Calculated properties

Ti(NMe2)4 adsorbed on fluorinated β-Ga2O3(010), with 2.9 terminal F and 8.7 bridging F per nm², coverage 0.73 per nm², intact by r2SCAN+rVV10 (remark: not checked against measurements; the surface is metastable, as it has a lower form) → adsorption energy (negative if bound) -3.68 eV
rutile GeO2 (P42/mnm), Al on Ge's site next to Si on Ge's site, charge 0, spin 1/2, about Cs symmetry, nucleus: O with 2 Ge at 1.85 to 1.87 Å and 1 Al at 1.91 Å, 2.7 Å from the atom with the most spin, mean of 2 alike by hybrid DFT (HSE06) → net p spin on the atom (in its PAW sphere) 0.023 electrons
hydroxylated monoclinic ZrO2(-111), with 4.5 bridging OH per nm², band of the O-H stretch of hydrogen-bonded OH bonded to two Zr (one mode per cell) at the reacting site after the step O-H* + HfCl4 → O-HfCl3* + HCl, 1.3 nm² cell by r2SCAN+rVV10 (remark: the product may have lower forms) → mean length of the stretching bonds 0.967 Å, Cartesian force constant between the bond's two atoms (along the bond) 45.8 eV/Å², hydrogen-bond length from H to Cl 2.23 Å
(110)-oriented NiF₂ surface, reaction Ni* + F* + Zn(C2H5)2(g) → Ni(C2H5)* + ZnF(C2H5)(g) at a top Ni atom (originally bonded to 5 F), A = 1.20 nm² per surface cell by rev-vdW-DF2//r2SCAN+rVV10 (remark: not checked against measurements) → reaction energy of the ligand's uptake 0.12 eV
encounter complex of InCl₃ and (CH₃)₂NNH₂ in the gas-phase protolysis yielding In(CH₃N(CH₃)NH)Cl₂ and HCl, S = 0 by PBE0-D3(BJ)//ωB97X-D3(BJ) (remark: not checked against measurements) → enthalpy at 298 K relative to the separated reactants -139.0 kJ/mol
ferroelectric Pca2_1 Hf₀.₅Zr₀.₅O₂(001) film sandwiched between Nb(110) electrodes under short-circuit conditions, 8 cation planes thick, ordered alloy, bcc Nb strained to fit the film, abrupt single-domain model, polarization counted from cubic fluorite, polarized from bottom to top, with one O moved from the film's outermost layer into the electrode at the top interface, one per 79 Å², neutral cell, planes counted from the interface that the polarization points away from by r2SCAN+rVV10 (remark: not checked against measurements) → density of states at the Fermi level in cation plane 7 0.020 per eV per cation, density of states at the Fermi level in cation plane 8 0.24 per eV per cation
the aqueous equilibrium [Hf(C3H2O4)2(H2O)3] ⇌ [Hf(C3H2O4)2(OH)(H2O)2]⁻ + H⁺, ligand, in any protonation state: malonate by r2SCAN-D4/SMD//B3LYP-D4 with no outer waters and a literature proton hydration energy (remark: the same calculation in ωB97M-V/SMD missed its lab check; the method's mean absolute error on like measurements is 4.0 log units) → pKa at 25 °C 0.0
hcp cobalt, migration of the Re_Co–v_Co pair, path: the lowest for long-range travel by RPBE (remark: a rival form or path lies close; this method missed its lab check) → lowest principal value of the saddle's elastic dipole less the ground state's orientation average (positive if it expands the crystal) -1.5 eV, middle principal value of the saddle's elastic dipole less the ground state's orientation average (positive if it expands the crystal) 3.3 eV, highest principal value of the saddle's elastic dipole less the ground state's orientation average (positive if it expands the crystal) 6.4 eV
1L-SnSe₂ on polar 1L-Ga₂Se₃ (α-In₂Se₃ type), commensurate 1×1 on 1×1 cell with the polar layer strained, on reversal of that layer's dipole to point toward SnSe₂ instead of away by rev-vdW-DF2 (remark: not checked against measurements; rough, as the gap is nearly or fully closed) → change in the electrostatic potential step (vacuum above minus below) 1.861 V
4H-silicon carbide, Ti interstitial, 4H, q = +2, S = 2/2, phonon–free-carrier scattering neglected, isotropic average by r2SCAN + T-matrix and Boltzmann transport (remark: this method missed its lab check on dopants that give free carriers; the defect's scattering is probably a little low; leaves out scattering by the defect's spin or reorientation) → threshold defect concentration (lowering the lattice thermal conductivity at 300 K by 10%) 6.2e+18 cm⁻³, threshold defect concentration (lowering the lattice thermal conductivity at 300 K by 50%) 1e+20 cm⁻³
MoS₂ (molybdenum disulfide), knocked-on molybdenum atom, polytype 2H, knock-on atom with 6 bonds to S, 150-atom box at 0 K, r2SCAN+rVV10 cell parameters, knock-on direction roughly 3° from [0001] and 48° away from heading toward a bonded neighbor, S atom 4.7 Å ahead lying 0.2 Å off the launch axis by r2SCAN molecular dynamics → farthest excursion of the struck atom (after a recoil of 6.91 eV) 0.88 Å, farthest excursion of the struck atom (after a recoil of 11.9 eV) 1.39 Å, farthest excursion of the struck atom (after a recoil of 14.3 eV) 1.94 Å, farthest excursion of the struck atom (after a recoil of 15.7 eV) 2.91 Å, farthest excursion of the struck atom (after a recoil of 17.2 eV) 3.02 Å
reaction Ni(dmap)2* → Ni(CH3N(CH3)CH2C(CH3)O)(dmap)* + H* on Al/Ni-terminated NiAl(110) precovered with 1.2 dmap per nm², 1.64 nm² cell, dmap: 1-dimethylamino-2-propoxide by optB88-vdW//rev-vdW-DF2 (remark: the same calculation in rev-vdW-DF2 missed its lab check on clean surfaces' barriers; the layer has a lower arrangement that the search missed; the search may have missed a lower arrangement of the layer; the clean surface was searched harder than the layer) → energy of the transition state less that on the clean surface, both relative to the gas 0.30 eV
α-quartz silica (P3₂21), Sn-Al pair (Sn_Si–Al_Si), charge 0, spin 1/2, about C1 symmetry, nucleus: O with 1 Al at 1.82 Å and 1 Sn at 1.98 Å, with the most spin by hybrid DFT (HSE06) (remark: HSE06, which gave the structure, may spread the hole too far) → net p spin on the atom (in its PAW sphere) 0.609 electrons
surface reaction SiH₂I₂* → SiH₂I* + I* over Si-terminated Mo₃Si(110) with a preadsorbed I density of 5.9 per nm², lateral cell area: 1.35 nm² by harmonic transition-state theory on optB88-vdW//rev-vdW-DF2 (remark: the same calculation in rev-vdW-DF2 missed its lab check on clean surfaces' barriers; any barrier to entering the layer is left out; only an estimate, as no saddle converged) → log10 of the reaction probability per collision from the gas (300 °C, if the layer doesn't block it) -16.0
Mo_6/IrO₂(110) (clean surface) by r2SCAN+rVV10 (remark: the thin slab distorts; this method missed its lab check; reactions weren't searched for, so a lower one may exist) → energy of a form that breaks surface bonds, relative to the lowest intact form -1.63 eV
wurtzite beryllium oxide, Er substituting for Be by hybrid DFT (HSE06) (remark: the carriers may be the host's own; this method missed its lab check) → highest stable charge 1 e